DFT (PBEsol) predicts that FePtNi4 [P3m1] (+1% biaxial strain in the (0001) plane) has a magnetization M of 0.90 μ_B/atom.